Simulation summary

Formula  Space group  System  Method  Remark  Result
CoNiSi4  C2/m  -  WC  -  density of states N(E) averaged over approximately E$_{F}$ ± 0.4 eV 0.177 states/eV per atom
Nb$_{2}$Si$_{8}$TaZr  C222  neutral vacancy on the Nb sublattice (VNb), 36-atom supercell  r²SCAN+rVV10  -  density of states N(E) averaged over approximately E$_{F}$ ± 0.4 eV 0.279 states/eV per atom
CHfN$_{2}$Ti$_{2}$  P$\bar{3}$m1  neutral vacancy on the Hf sublattice (VHf), 24-atom supercell  LAK  -  density of states N(E) averaged over approximately E$_{F}$ ± 0.4 eV 0.192 states/eV per atom
ordered W$_{0.5}$Mo$_{0.5}$Al$_{5}$  P312  neutral vacancy on the Al sublattice (VAl) (site 5 of 5), 36-atom supercell  DFT-LDA  -  density of states N(E) averaged over approximately E$_{F}$ ± 0.4 eV 0.283 states/eV per atom
C$_{2}$SiV  P3m1  In replacing Si (In$_\text{Si}$) (site 2 of 2), 1 out of 8  r²SCAN+SOC  doubtful: the average over energy may be far from the value at the Fermi level itself, and can even change the other way  density of states N(E) averaged over approximately E$_{F}$ ± 0.4 eV 0.368 states/eV per atom
Au2CuSn3  P-3m1  As substituting for Sn (site 1 of 3), 1 in 18  DFT (PBE)  -  density of states N(E) averaged over approximately E$_{F}$ ± 0.4 eV 0.338 states/eV per atom
ordered Hf$_{0.5}$Zr$_{0.5}$Al$_{3}$  I4mm  -  DFT (PBEsol)  -  density of states N(E) averaged over approximately E$_{F}$ ± 0.4 eV 0.275 states/eV per atom; VRH shear modulus G 87.39 GPa; Hill-averaged Young's modulus 207.5 GPa; elastic modulus C$_{11}$ 216.8 GPa; elastic modulus C$_{12}$ 69.83 GPa; elastic modulus C$_{13}$ 52.07 GPa
HfWCGe  R3m  -  DFT (PBE)  -  density of states N(E) averaged over approximately E$_{F}$ ± 0.4 eV 0.359 states/eV per atom